Calculated properties

Calculations on a (10-10)-oriented rhombohedral cesium calcium iodide surface (No. 167) (7.5 Å thick film) with HSE06 yield an avg. NN distance r_NN of 3.165 Å, a distance between the top and bottom atomic planes of the slab of 7.327 Å and a closest atom–atom distance of 2.934 Å. Calculations on tetragonal CdCoOS (No. 129) with PBEsol yield an average volume per atom of 14.6 Å³ per atom. Calculations on the neutral silicon vacancy (next to 1 Ge and 3 Sn) in monoclinic Sn3Ge4Si5 (No. 8) (24-atom host supercell, chemical potentials taken from the elemental phases) with LDA (remark: doubtful: it includes the strain energy of another functional's geometry) yield a defect formation enthalpy ΔH_f of 1.09 eV. With HSE06, we obtain for a neutral Ca vacancy (site 1 of 2) in Ca3CrN3 (Cmcm) (28-atom cell) (remark: doubtful: differences from other cells or methods may come from unequal k-meshes, smearings or other settings) a largest single-site spin moment (m_max) of 0.836 μB. With optPBE-vdW, we obtain for lead substituting for germanium in hexagonal Co5Ge3 (No. 193) (site fraction 1/12) a D(E) averaged from about 0.4 eV below to about 0.4 eV above E_F of 1.000 states/eV per atom, a spin polarization ratio near the Fermi energy of -50.50 %, a net spin magnetisation per cell of 14.68 μB and a largest single-site spin moment (m_max) of 1.116 μB. With r2SCAN, we obtain for Sc2S3 (C2/c) an a-axis lattice constant of 6.485 Å, a b lattice parameter of 10.96 Å and a lattice parameter c of 6.361 Å. With vdW-DF3-opt2, we obtain for a (110)-oriented slab of Ta8Zn (around 14 Å in thickness) a D(E) averaged from about 0.2 eV below to about 0.2 eV above E_F of 0.951 states/eV per atom. With PBEsol, we obtain for fluorine substituting for oxygen (site 6 of 7) in rhombohedral K3Na3Nb8P5O35 (No. 155) (site fraction 1/35) an a-axis lattice constant of 9.019 Å, a lattice parameter c of 30.69 Å, an average distance from the dopant site to its nearest neighbor of 1.635 Å and a relative change in volume per atom of 1.010 %. With HISS, we obtain for titanium substituting for scandium (next to 3 C) in rhombohedral Sc8C3O (No. 166) (site fraction 1/16) a D(E) averaged from about 0.4 eV below to about 0.4 eV above E_F of 0.460 states/eV per atom. Calculations on the neutral aluminum vacancy (5-fold site) in tetragonal SrPtAl6 (No. 123) (32-atom host supercell, chemical potentials taken from the elemental phases) with PET-OMat-S (machine-learned potential) yield a defect formation enthalpy ΔH_f of 1.03 eV. With HSE06, we obtain for nitrogen substituting for germanium (site 2 of 4) in orthorhombic SnGe5 (No. 20) (site fraction 1/20) a D(E) averaged from about 0.4 eV below to about 0.4 eV above E_F of 0.091 states/eV per atom. With r2SCAN+SOC, we obtain for BaZrP2 (R-3m) (remark: doubtful: the average over energy may be far from the value at the Fermi level itself, and can even change the other way) a D(E) averaged from about 0.4 eV below to about 0.4 eV above E_F of 0.164 states/eV per atom.